Calculated properties

compound  case  functional  remark  result
adsorbate-free amorphous HfO₂  reaction [C6H6N]* + Ru(tmm)(CO)3 → [C6H6N]Ru(tmm)(CO)2* + CO (Ru(tmm)(CO)3 = tricarbonyl(trimethylenemethane)ruthenium) at a full inhibitor layer of aniline (bound by aniline → C6H6N* + H*; 1.7 per nm²), less one molecule per cell,, 1.19 nm² cell  rev-vdW-DF2//r2SCAN+rVV10  not checked against measurements; one patch of a glass that a learned potential made; the reference layer relaxed to a lower form  reaction energy to the adsorbed products, relative to the separated reactants 0.13 eV; E(separated products) − E(separated reactants) 0.30 eV
bare TiN(100)  reaction Mo(CO)6 → Mo(CO)5* + CO* at a full inhibitor layer of thiophene (bound by thiophene → C4H3S* + ½ H2; 3.9 per nm²), less one molecule per cell,, 1.78 nm² cell  rev-vdW-DF2//r2SCAN+rVV10  not checked against measurements; other bonds change too; the inhibitors move aside, over an unknown barrier  reaction energy to the adsorbed products, relative to the separated reactants -0.63 eV